formula & space group & theory & states at the Fermi level per eV per atom of its element (Ti 3d) & states at the Fermi level per eV per atom of its element (Nb 4d) & states at the Fermi level per eV per atom of its element (Mo 4d) \\
\hline
Mo4Nb3Ti2 & P-3m1 & DFT-r2SCAN & 1.10 & 0.72 & 0.91 \\